First-principles data

[DFT-r2SCAN] rhombohedral Sc₂PO (space group No. 166): E_f = -2.3 eV per atom